First-principles data

ordered HfFeIrAl0.5Ga0.5 (P-4m2) was studied in GGA-PBEsol, where its volume equals 14 Å³/atom.